Simulation summary

| crystal | system | method | remark | oxygen 1s electron binding energy below the Fermi level after calibration against a single experimental peak [eV] |
|---|---|---|---|---|
| pristine C54 TiSi2(001) | O atom (bonded to H and C, and to Ti of the surface) of intact adsorbed iPrOH, coverage 0.64 × 10¹⁴ cm⁻² | RPBE ΔSCF on r2SCAN+rVV10 geometries | its lab check passed, but had no case like this; the thin slab distorts; the surface is metastable, as it has a lower form | 534.00 |